We ran HSE on a Si vacancy near the interface of SiO2 on the (1-100) face of 4H-SiC (3.8 Å into the 4H-SiC from interface 2, at a site bonded to 4 C) (remark: one site in one model; the defect moves or rebonds away from this site; this method missed its lab check) and found that its Et − Ev (+1/0), a-SiO2 is 4.38 eV, its (+1/0) charge transition level below the CBM of amorphous SiO2 is 3.09 eV, its thermodynamic transition level ε(0/-2) relative to the 4H-SiC valence band maximum is 2.43 eV, its (0/-2) level below EC of 4H-SiC is 0.71 eV, its Et − Ev (0/-2), a-SiO2 is 4.92 eV and its (0/-2) charge transition level below the CBM of amorphous SiO2 is 2.55 eV.
We ran HSE on oxygen vacancy near the a-Al2O3/a-SiO2 interface (4.7 Å into the amorphous SiO2 from interface 1, at a site bonded to 2 Si) (remark: one site in one model; a metastable level; the carrier is trapped on other atoms nearby; its rebonding leaves an atom further out short of a bond; this method missed its lab check) and found that its Et − Ev (+1/0), a-SiO2 is 1.88 eV and its (+1/0) charge transition level below the CBM of amorphous SiO2 is 5.60 eV.
When a Ga vacancy near the interface of SiO2 on the polar faces of Al0.25Ga0.75N (5.8 Å into the Al0.25Ga0.75N from interface 1, the metal face, (0001), of Al0.25Ga0.75N against SiO2, at a site bonded to 4 N) is calculated with HSE (remark: one site in one model; the defect moves or rebonds away from this site; not converged with the cell's size; an unsure charge correction; this method missed its lab check), the Et − Ev (+3/+2), a-SiO2 is 1.75 eV and the (+3/+2) charge transition level below the CBM of amorphous SiO2 is 5.72 eV.
We ran HSE on hydrogen interstitial near the interface between orthorhombic Hf0.5Zr0.5O2(100) and amorphous SiO2 (1.8 Å into the amorphous SiO2 from interface 1, bonded to 1 O at charge +1, bonded to 1 Si at charge -1) (remark: one site in one model; a metastable level; the H stays a proton, with its electrons on the stack's own atoms; this method missed its lab check) and found that its Et − Ev (0/-1), a-SiO2 is 2.86 eV and its (0/-1) charge transition level below the CBM of amorphous SiO2 is 4.61 eV.